DFT results

formula & symmetry & system & method & average DOS within approximately ±0.4 eV of the Fermi level [states/eV per atom] \\
\hline
Zr2As & P4/nmm & - & PBEsol & 0.597 \\
Ti3ZrHf2N6 & C2/m & under 3 GPa & HSEsol+SOC & 0.302 \\